First-principles data

* rutile TiO2, (110) film strained 50% of the way to the lattice of MoO2, space group Imma, the ideal rutile cell's axes a ≤ b: PBEsol on r²SCAN+rVV10 geometries (remark: this method missed its lab check) a-axis high-frequency permittivity ε∞ 6.83, bb component of the electronic dielectric tensor 6.83, c-axis electronic dielectric constant 8.56
* rutile TiO2, (100) film at -3% biaxial strain, space group Pnnm, the ideal rutile cell's axes: PBEsol on r²SCAN+rVV10 geometries (remark: this method missed its lab check) a-axis high-frequency permittivity ε∞ 7.43, bb component of the electronic dielectric tensor 6.99, c-axis electronic dielectric constant 8.77
* 16-formula-unit anatase TiO2 cell containing 1 Sr_Ti and 1 oxygen vacancy (V_O), stress-free Pm cell, most stable ordering found, in the frame of the ideal anatase cell with a ≤ b: DFT (PBEsol) (remark: the same calculation in PBEsol on the r2SCAN+rVV10 structure missed its lab check) a-axis high-frequency permittivity ε∞ 6.26, bb component of the electronic dielectric tensor 6.01, c-axis electronic dielectric constant 5.74
* rocksalt SrO/BaO (110) superlattice, 1/1 cation monolayers per period, no external stress, P4mm phase, a ≤ b in pseudocubic notation: PBEsol on r²SCAN+rVV10 geometries (remark: this method missed its lab check) a-axis high-frequency permittivity ε∞ 4.08, bb component of the electronic dielectric tensor 4.08, c-axis electronic dielectric constant 4.08
* anatase TiO2 with 1 La for Ti and 1 interstitial Li in 8 formula units, lowest arrangement found, stress-free, space group P1, the ideal anatase cell's axes a ≤ b: DFT (PBEsol) (remark: the same calculation in PBEsol on the r2SCAN+rVV10 structure missed its lab check) a-axis high-frequency permittivity ε∞ 5.87, bb component of the electronic dielectric tensor 5.80, c-axis electronic dielectric constant 5.49
* perovskite SrTiO3 with 1 Y for Sr and 1 Al for Ti in 8 formula units, one quasi-random cell, stress-free, space group P1, pseudocubic axes a ≤ b ≤ c: PBEsol on r²SCAN+rVV10 geometries (remark: this method missed its lab check) a-axis high-frequency permittivity ε∞ 5.93, bb component of the electronic dielectric tensor 5.94, c-axis electronic dielectric constant 5.79
* perovskite (SrTiO3)_4 containing 1 Sr-site La and 1 Ti-site Al, energetically most favorable arrangement found, (110) epilayer at +2% biaxial strain, P1 space group, pseudocubic frame with a ≤ b: DFT (PBEsol) (remark: the same calculation in PBEsol on the r2SCAN+rVV10 structure missed its lab check; for one orientation of the dopants) a-axis high-frequency permittivity ε∞ 5.64, bb component of the electronic dielectric tensor 5.66, c-axis electronic dielectric constant 5.68
* anatase TiO2 with 2 Si for Ti in 8 formula units, one quasi-random cell, stress-free, space group C2/m, the ideal anatase cell's axes a ≤ b: PBEsol on r²SCAN+rVV10 geometries (remark: this method missed its lab check) a-axis high-frequency permittivity ε∞ 5.92, bb component of the electronic dielectric tensor 6.00, c-axis electronic dielectric constant 5.75
* rutile TiO2 supercell (8 formula units) containing 1 oxygen vacancy and 2 Y substituting for Ti, (001) film, -2% biaxial misfit strain, most stable of the configurations tested, C2 phase, ideal rutile frame with a ≤ b: DFT-LDA (remark: the same calculation in PBEsol on the r2SCAN+rVV10 structure missed its lab check; its symmetry isn't settled) a-axis high-frequency permittivity ε∞ 5.49, bb component of the electronic dielectric tensor 5.49, c-axis electronic dielectric constant 6.02
* perovskite-type SrTiO3 incorporating 2 H in the interstices and 1 vacancy on the Sr sublattice per 8 formula units, min-energy config. found, stress = 0, SG Pm, axes apc ≤ bpc ≤ cpc: PBEsol on r²SCAN+rVV10 geometries (remark: this method missed its lab check) a-axis high-frequency permittivity ε∞ 5.94, bb component of the electronic dielectric tensor 5.57, c-axis electronic dielectric constant 5.66
* rutile-type TiO2 with 1 Mg and 2 Sb substituted on the Ti sublattice per 8-formula-unit cell, lowest-energy atomic arrangement found, Imm2 after optimization at zero stress, referred to ideal rutile axes a ≤ b: DFT (PBEsol) (remark: the same calculation in PBEsol on the r2SCAN+rVV10 structure missed its lab check; its symmetry isn't settled) a-axis high-frequency permittivity ε∞ 5.67, bb component of the electronic dielectric tensor 5.67, c-axis electronic dielectric constant 6.35
* perovskite (SrTiO3)_8 containing 6 Sr-site Y and 6 Ti-site Al, single SQS cell, stress σ = 0, SG Pm, pseudocubic setting with a ≤ b ≤ c: PBEsol on r²SCAN+rVV10 geometries (remark: this method missed its lab check) a-axis high-frequency permittivity ε∞ 4.65, bb component of the electronic dielectric tensor 4.70, c-axis electronic dielectric constant 4.58
* TiO2 in the anatase structure with Ti-site substitution of 1 Zr per 8 f.u., film orientation: (101), biaxial strain: 0%, space group: P-42m, axes: ideal anatase cell: DFT-LDA (remark: the same calculation in PBEsol on the r2SCAN+rVV10 structure missed its lab check) a-axis high-frequency permittivity ε∞ 6.58, bb component of the electronic dielectric tensor 6.58, c-axis electronic dielectric constant 5.95
* BaTiO3 perovskite with 2 Ta on Ti sites and 1 barium vacancy per 8 f.u., most stable configuration found, fully relaxed, monoclinic Cm, pseudocubic a ≤ b ≤ c: PBEsol on r²SCAN+rVV10 geometries (remark: this method missed its lab check) a-axis high-frequency permittivity ε∞ 5.87, bb component of the electronic dielectric tensor 5.87, c-axis electronic dielectric constant 5.69
* perovskite SrTiO3:Hf (1 Hf_Ti per 4 f.u.), (111) film, -2% epitaxial strain, P1 phase, pseudocubic setting a ≤ b ≤ c: DFT-LDA (remark: the same calculation in PBEsol on the r2SCAN+rVV10 structure missed its lab check; for one orientation of the dopants) a-axis high-frequency permittivity ε∞ 5.74, bb component of the electronic dielectric tensor 5.75, c-axis electronic dielectric constant 5.69
* rock-salt phase of MgO, (111) film clamped to the lattice of NbN, space group R-3m, pseudocubic axes a ≤ b ≤ c: DFT (PBEsol) (remark: the same calculation in PBEsol on the r2SCAN+rVV10 structure missed its lab check) a-axis high-frequency permittivity ε∞ 3.28, bb component of the electronic dielectric tensor 3.28, c-axis electronic dielectric constant 3.28